HSEsol run on AgGaSe2O8 (C2/m), ε_biax = -1% in the (001) plane finished: calculated E_gap = 3.25 eV
r2SCAN+D3(BJ) run on GeSiC2 (P-6m2), +1% uniaxial strain along [1-100] finished: calculated E_gap = 1.75 eV
PBEsol run on Cs-Ba-Bi compound CsBaBi (P4/nmm) finished: calculated E_gap = 0.58 eV
HSE06 run on CsLi2Cl2I (P2_1/m) finished: calculated E_gap = 5.88 eV
AM05 run on aluminum selenide Al2Se5 (I4/m), uniaxial [100] strain of -2% finished: calculated E_gap = 1.66 eV
HSE06+D3(BJ) run on ScSbSe3 (P21/m), +2% uniaxial strain along [100] finished: calculated E_gap = 0.99 eV
HSE06 run on Au6Ag (P4/mmm) finished: calculated E_gap = 0.00 eV
HSE06 run on Zr-Ti-Pd compound ZrTiPd (P4/mmm) finished: calculated E_gap = 0.00 eV
r2SCAN+rVV10 run on La-Pt-Cu compound LaPtCu2 (R3m) finished: calculated E_gap = 0.00 eV
HSE06 run on indium aluminum arsenide In3AlAs4 (R3m), uniaxial [11-20] strain of +2.4% finished: calculated E_gap = 0.67 eV
PBEsol run on PbGeP2 (I-42d), lattice parameters set to CdGeP2 values finished: calculated E_gap = 0.00 eV
GW (G₀W₀@HSE06) run on CaMoSe4 (I41/a), on the lattice of SrMoSe4 finished: calculated E_gap = 1.29 eV